crystal & functional & remark & energy change on segregation from the lowest-energy site in bulk Ru (negative if energetically favourable) [eV] \\
\hline
Si diffusion along the (11-22)[1-100] symmetric tilt grain boundary in hcp Ru & RPBE & the same calculation in r2SCAN missed its lab check & -0.32 \\